Simulation summary

## CH2CHCCH on Ir(211)
rev-vdW-DF2 results
adsorption zero-point energy difference, adsorbed minus free state: 0.06 eV
q_ads (Bader): -0.42 e
change in work function due to adsorption of one adsorbate per 1.09 nm²: -0.57 eV
largest harmonic frequency of the adsorbed species: 3013 cm-1

## the gas-phase dissociative ionization e⁻ + TaMe4 → TaMe3 + CH3⁺ + 2 e⁻
PBE0-D3(BJ)//ωB97X-D3(BJ) results
remark: not checked against measurements; a structure keeps a stray imaginary mode; a ground state's spin is unsure
E_th (thermochemical, 0 K): 13.06 eV

## InSb (indium antimonide), fluorine at the antimony position (F_Sb)
HSE06 results
remark: an unsure finite-size correction; a charge may not be stable; spin-orbit coupling matters here, and is left out; this method missed its lab check
transition level ε(0/+2) measured from the VBM: 0.22 eV
transition level ε(0/+2) measured down from the CBM: 0.14 eV

## 3C-SiC (F-43m) with Sb on 3.7% of the C sites (1.8×10²¹ cm⁻³), periodic array of neutral dopants, at the undoped r2SCAN lattice, no spin-orbit coupling
LAK on r²SCAN geometries results
remark: the same calculation in HSE06 missed its lab check
optical effective mass of electrons m*_opt: 0.386 mₑ
unscreened free-carrier plasma energy: 2.53 eV